{"formula": "SnBi4S7", "sg": "P-3m1, No. 164", "case": "Cl_S center (site 2 of 4), 1-in-21 replacement", "xc": "r2SCAN+rVV10", "remark": "doubtful", "substitution energy E_sub [eV]": -0.18}
{"formula": "ZrTiPd2Cu2In2", "sg": "P-4m2, No. 115", "case": "Cd_In center (14-fold site), 1-in-8 replacement", "xc": "HSE", "remark": "doubtful: it includes the strain energy of another functional's geometry", "substitution energy E_sub [eV]": 0.75}
{"formula": "ordered Mg0.5Zn0.5O", "sg": "C222, No. 21", "case": "In_Zn center (site 2 of 2), 1-in-12 replacement", "xc": "PET-MAD-S 1.6 (machine-learned potential)", "substitution energy E_sub [eV]": 0.37}
{"formula": "β-mercuric sulfide", "sg": "F-43m, No. 216", "case": "Bi_S center, 1-in-16 replacement", "xc": "PET-OMat-S (machine-learned potential)", "substitution energy E_sub [eV]": 1.48}
{"formula": "Hf2Zr2NbS10", "sg": "P3m1", "case": "Se substituting for S (site 4 of 10), 1 in 30", "xc": "r2SCAN+D3(BJ)", "substitution energy E_sub [eV]": 0.52}
{"formula": "VW2", "sg": "I4/mmm, No. 139", "case": "Sn_V center, 1-in-9 replacement", "xc": "LDA", "remark": "doubtful: it includes the strain energy of another functional's geometry", "substitution energy E_sub [eV]": 2.36}
{"formula": "RbTlBr3", "sg": "R-3, No. 148", "case": "Sn_Tl center (site 1 of 2), 1-in-6 replacement", "xc": "r²SCAN", "substitution energy E_sub [eV]": -0.45}
{"formula": "TiSe2O6", "sg": "R3, No. 146", "case": "Bi_Ti center, 1-in-4 replacement", "xc": "r2SCAN+rVV10", "remark": "doubtful: it includes the strain energy of another functional's geometry", "substitution energy E_sub [eV]": 6.64}